DFT results

rev-vdW-DF2 predicts that Al(CH$_{3}$)$_{3}$* → Al(CH$_{3}$)$_{2}$* + CH$_{3}$* on acac-precovered, Al-terminated θ-CuAl$_{2}$(001) (2.2 acac/nm²) (1.83 nm² cell, acac: acetylacetonate) (remark: this method missed its lab check on clean surfaces' barriers; the surface itself rearranges; the layer rearranges into a higher form than its reference, and a lower one may exist; the layer has a lower arrangement that the search missed; the barrier may be too low, as DFT didn't follow the whole path; getting through the layer probably has a higher barrier) has an E$_{a}$,rev (from separately adsorbed products) of 1.53 eV.
HSE06-D3(BJ) on r2SCAN+rVV10 geometries gives one chlorine atom on defect-free free-standing hexagonal bilayer SiO$_{2}$ (remark: r2SCAN+rVV10 missed the one such barrier measured; the atom probably desorbs more easily than it passes; partly strain, at r2SCAN+rVV10's lattice constant) a permeation barrier across the sheet relative to the landing site of 0.77 eV and a barrier to pass through the sheet from its deepest site of 0.72 eV.
RPBE on r2SCAN geometries predicts that F interstitial at the (10$\bar{1}$1) coherent twin boundary in hexagonal Ru (P6$_{3}$/mmc) (remark: not checked against measurements) has an E$_{seg}$ at the most favorable fault site, negative for attraction to the fault of -1.248 eV.
r2SCAN gives the B-H pair (B$_{C}$–H$_{i}$) in cubic C (Fd$\bar{3}$m) (charge 0) (remark: such values missed their lab check) a C 1s binding energy shift relative to defect-free bulk in the initial-state approximation (single atom 1.4 Å from the defect centre) of 0.46 eV, a C 1s binding energy shift relative to defect-free bulk in the initial-state approximation (single atom 1.5 Å from the defect centre) of -0.61 eV, a mean initial-state C 1s binding energy shift of 2 atoms at 1.9 Å from the defect centre, relative to the pristine crystal of -1.07 eV, an initial-state C 1s core-level binding energy shift relative to the pristine crystal, averaged over 2 atoms at 2.3 Å from the defect center (lower value of 2 inequivalent site types at that distance) of 0.05 eV, a C 1s BE(defective) − BE(pristine), initial state only, 2-atom mean for the higher-valued of 2 kinds of site at 2.3 Å from the defect centre of 0.24 eV and a C 1s binding energy shift relative to defect-free bulk in the initial-state approximation (single atom 2.5 Å from the defect centre) of 0.41 eV.
rev-vdW-DF2 predicts that C2H6 adsorbed on Al-terminated γ-TiAl(110) has a zero-point energy change on adsorption (ΔZPE) of 0.01 eV, a net Bader charge of the adsorbate of -0.05 e, a ΔWF on adsorption, 1.37 nm² per adsorbate of -0.04 eV and a highest harmonic vibrational frequency of the adsorbate of 3007 cm^-1.
optB88-vdW//r2SCAN+rVV10 predicts that bis(ethylcyclopentadienyl)ruthenium adsorbed on a full inhibitor layer of butanethiol (bound by BuSH + OH* → C4H9S* + H2O; 5.2 per nm²) on amorphous InGaZnO$_{4}$ surface bearing 6.9 OH groups per nm² (1.16 nm² cell) (remark: not checked against measurements; one patch of a glass that a learned potential made; the slab has a lower form) has an E$_{ads}$ of the molecule (negative = bound) of -0.98 eV.
PBEsol gives substitutional Sb in Ge-I (charge +1) (remark: the host's gap nearly or wholly closes in this functional) a direction-independent on-site spring constant k of antimony of 10.4 eV/Å².
PBE0-D3(BJ) gives the gas-phase reaction Sr(OiPr)2 → Sr(OiPr) + OiPr a Sr-O bond length to the leaving ligand in the reactant of 2.152 angstrom, a summed Wiberg-Mayer bond order to the departing ligand of 0.33, a relaxed force constant of the breaking bond of 199 N/m, a Bader charge of the leaving ligand in the reactant of -0.82 e and a bond snapping energy (electronic, unrelaxed fragments) of 377 kJ/mol.
r2SCAN gives the Si-F pair (Si$_{Hf}$–F$_{i}$) in monoclinic HfO$_{2}$ (charge -1) (remark: such values missed their lab check, which had only other elements) an initial-state Hf 4f ΔBE referenced to the defect-free host (1 atom, distance to defect center 3.4 Å, algebraic minimum over 2 nonequivalent sites at that distance) of -0.29 eV, an initial-state ΔE$_{B}$(Hf 4f) w.r.t. perfect crystal (one atom at r = 3.4 Å from defect center, higher-valued of 2 site types at this r) of 0.12 eV, a mean initial-state Hf 4f binding energy shift of 2 atoms at 3.5 Å from the defect centre, relative to the pristine crystal of -0.34 eV and a Hf 4f binding energy shift relative to defect-free bulk in the initial-state approximation (single atom 3.7 Å from the defect centre) of -0.34 eV.
HSE06 predicts that nitrogen in place of oxygen plus added hydrogen close to where amorphous Al$_{2}$O$_{3}$ meets the (001) surface of bixbyite-phase In$_{2}$O$_{3}$ (0.1 Å into the bixbyite In2O3 from interface 1) (remark: one site in one model; the passivant doesn't stay bonded at the defect) has a net spin moment of the cell at charge +1 of 1 μ_B and a Hirshfeld spin on the main spin-bearing atom, N, q = +1 of 0.83 μ_B.
rev-vdW-DF2//r2SCAN+rVV10 predicts that benzenethiol adsorbed on methyl-terminated amorphous SiO$_{2}$ with residual OH (2.8 Si-CH$_{3}$ and 1.4 OH per nm²), a model of SiOCH (1.45 nm² cell) (remark: not checked against measurements; one patch of a glass that a learned potential made; the slab may have a lower form) has an E$_{ads}$ of the molecule (negative = bound) of -0.78 eV.
r2SCAN+rVV10 + transition-state theory with a kT/h prefactor gives regular Hf–O bond near the interface between amorphous In$_{2}$O$_{3}$ and amorphous HfO$_{2}$ on top of it (2.0 Å into the amorphous HfO2 from interface 1, total charge 0, reaction: among the atoms of Hf-O + HF, a step that breaks O-H and forms O-H) (remark: one path at one site in one model; a more direct path may be much lower; not checked against measurements) a log10 of the zero-point-energy-corrected forward reaction frequency in Hz (s⁻¹) at 125 °C of 4.0, a log10 of the zero-point-energy-corrected forward reaction frequency in Hz (s⁻¹) at 400 °C of 7.9, a decadic logarithm of the ZPVE-corrected rate constant of the reverse reaction in s⁻¹ at 125 °C of 10.4 and a decadic logarithm of the ZPVE-corrected rate constant of the reverse reaction in s⁻¹ at 400 °C of 11.7.